Computed values

With DFT-r2SCAN, we obtain for ZrNb6Zn [Pmmm] a ρ_calc of 8.17 g/cm3 and a total DOS at the Fermi energy of 1.088 per eV per atom. Calculations on TaNbCl8 [C2] with r²SCAN+rVV10 yield a ρ_calc of 3.81 g/cm3, a decomposition energy (negative if stable) of 23 meV/atom and a cohesive energy of 4.19 eV/atom. Calculations on LaPd2Ga3 [P6/mmm] with r²SCAN+rVV10 yield a ρ_calc of 8.57 g/cm3, a decomposition energy (negative if stable) of 17 meV/atom, a cohesive energy of 4.51 eV/atom and a total DOS at the Fermi energy of 0.37 per eV per atom. With r²SCAN+rVV10, we obtain for Li4Ag2PbSi [R-3m] a ρ_calc of 6.06 g/cm3, a decomposition energy (negative if stable) of 27 meV/atom, a cohesive energy of 2.84 eV/atom and a total DOS at the Fermi energy of 0.15 per eV per atom. Calculations on CaB2C2 [P4/mbm] with DFT-r2SCAN yield a ρ_calc of 2.67 g/cm3, a decomposition energy (negative if stable) of 22 meV/atom, a cohesive energy of 6.35 eV/atom and a total DOS at the Fermi energy of 0.11 per eV per atom. With DFT-r2SCAN, we obtain for AgBe2AlS4 [R3m] a ρ_calc of 3.54 g/cm3 and a cohesive energy of 4.23 eV/atom. With r²SCAN+rVV10, we obtain for CaCuZnP2 [P2/m] a ρ_calc of 4.29 g/cm3, a cohesive energy of 3.71 eV/atom and a total DOS at the Fermi energy of 0.522 per eV per atom. Calculations on Li2CaTiO4 [I-42m] with DFT-r2SCAN yield a ρ_calc of 3.09 g/cm3 and a decomposition energy (negative if stable) of 21 meV/atom.